formula & symmetry & system & functional & remark & magnetization M [Bohr magnetons per atom] \\
\hline
(110) FePtCu surface & Imm2 & 8.6 Å thick & PBEsol & - & 1.08 \\
MnPt₂O₆ & P3̄1m & - & r2SCAN+rVV10 & - & 0.33 \\
Rh4Ni & C2/m & - & r2SCAN & - & 0.23 \\
FeNi₆ & R3̄ & - & PBEsol & - & 0.90 \\
Cr₃Fe₂Al₆ & Immm & - & PBEsol & - & 0.92 \\
Mn3Ni2 & P4/mmm & (110) surface, 7.8 Å film & AM05 & - & 2.49 \\
TiBr₂I & Ama2 & - & optPBE-vdW & - & 0.04 \\
OsHBrCl₅ & Cm & - & r2SCAN+D3(BJ) & - & 0.38 \\
Cs₂MnI₆ & Fm3̄m & - & HSE06 & doubtful: the cell isn't fully relaxed & 0.33 \\
CoNi₂Pt₂Pd & I4̄m2 & - & HSE06 & - & 0.78 \\
(111) L12 Mn₃Sb surface & - & 8.7 Å thick & LDA+SOC & - & 1.90 \\
(112̄0) MnPbTeO₆ surface & P312 & 10.2 Å thick & HISS & not the ground state & 0.33 \\
(001) VNbO₄ surface & C2/m & 18.7 Å thick & HSE06 & - & 0.33 \\
Mn2AlB2 MAB phase & Cmmm & - & PBEsol & - & 0.12 \\
Zr2Ti2CrN5 & I4/mmm & (110) surface, 8.7 Å film & PBEsol & - & 0.29 \\
(101̄0) La₃MnGa₃Ge₂ surface & P6̄2m & 18.7 Å thick & WC & not the ground state & 0.30 \\
(010) FeCo₅ surface & Cmmm & 15.8 Å thick & PBEsol & - & 1.79 \\
(010) Ta₂VO₆ surface & C2/m & 3.7 Å thick & HSE06 & - & 0.33 \\
SrIrNiZn & - & (11-20) film, about 8 Å thick, with Ru for the outermost Ir & vdW-DF2 & - & 0.08 \\
Zr₃TiFe₂As₃ & Amm2 & - & PBEsol & - & 0.30 \\
YbFe4Ge2 & P42/mnm & (100) surface, 3.5 Å film & PBEsol & - & 1.04 \\
Ca₄RuO₆ & R3̄c & - & r2SCAN & - & 0.18 \\
GdSI & Pmmn & 2D slab, 2 monolayers & rVV10 & - & 2.33 \\
(110) L21 TbPd₂Sn surface & - & 4.7 Å thick & PBEsol & - & 1.47 \\